Computed values

According to HSE06 on r²SCAN geometries, a Zn atom (bonded to 4 O at 1.91 to 2.05 Å) in amorphous InGaZnO4 quenched at 3 K/ps (defect-free, quenched sample 2) (remark: such values missed their lab check; a learned potential made the glass) has a ⁶⁷Zn quadrupolar coupling constant C_Q of -18.8 MHz.
According to HSE06 on r²SCAN geometries, a Zn atom (bonded to 4 O; 3.66 Å from the defect) at an O vacancy (charge 0; the missing O was bonded to 1 Ga and 2 Zn; nearest metals Zn at 1.5 Å, Ga at 1.6 Å, Zn at 1.8 Å, Zn at 3.4 Å and In at 3.6 Å) in amorphous phase of In-Ga-Zn-O with 1:1:4 cation stoichiometry (remark: such values missed their lab check; a learned potential made the glass) has a ⁶⁷Zn quadrupolar coupling constant C_Q of -12.9 MHz.
According to LAK on r²SCAN geometries, a Zn atom (neighbours O at 1.94, 1.95, 1.97 and 2.00 Å; nearest metal Zn at 2.85 Å; 3.74 Å from the defect) at interstitial H (charge +1; as a hydroxyl; nearest metals Zn at 2.5 Å, Zn at 2.6 Å, In at 2.7 Å, In at 3.0 Å and Zn at 3.3 Å) in amorphous In-Ga-Zn oxide (In:Ga:Zn = 5:1:6) (remark: such values missed their lab check; a learned potential made the glass) has a ⁶⁷Zn quadrupolar coupling constant C_Q of 17.0 MHz and a quadrupolar asymmetry parameter ηQ of 0.37.
According to r²SCAN with semicore states, a Zn atom (bonded to 4 O at 1.92 to 1.99 Å) in Ga-Zn-O in the amorphous phase (Ga:Zn at. ratio 1:5) (defect-free, quenched sample 1) (remark: such values missed their lab check; a learned potential made the glass) has a ⁶⁷Zn quadrupolar coupling constant C_Q of 15.7 MHz.